Computed values

Compound & System & Functional & Remark & Result \\
\hline
amorphous-phase SiO$_{2}$ & one Cl2 molecule, at the saddle point of the hop through one cell's limiting aperture, a ring window of 9 Si and 9 O atoms, centered 2.46 Å from the closest atom of the undeformed glass, nearest contact Cl–O 2.85 Å & r²SCAN+rVV10 & a learned potential made the glass & highest harmonic frequency of the guest (host atoms fixed) 550 1/cm; rigid-host harmonic frequency ω of guest mode 2 (in descending order of frequency) 190 1/cm; harmonic vibrational frequency of the guest's 3rd highest mode with the glass atoms frozen 150 1/cm; 4th highest harmonic frequency from the guest-only partial Hessian 80 1/cm; 5th highest harmonic frequency from the guest-only partial Hessian 50 1/cm \\
phosphosilicate glass with one P to eight Si (modelled as Si32P4O74) & one NH3 molecule, at one cell's bottleneck, in a ring of 8 Si and 8 O atoms, centred 1.89 Å from the nearest atom of the undisturbed glass, closest contact H to O 1.95 Å, at the transition state & r²SCAN+rVV10 & the glass is a bond-switching model; a lower path may be missing & 7th highest harmonic frequency from the guest-only partial Hessian 590 1/cm; 8th highest harmonic frequency from the guest-only partial Hessian 540 1/cm; 9th highest harmonic frequency from the guest-only partial Hessian 410 1/cm; 10th highest harmonic frequency from the guest-only partial Hessian 350 1/cm; 11th highest harmonic frequency from the guest-only partial Hessian 280 1/cm \\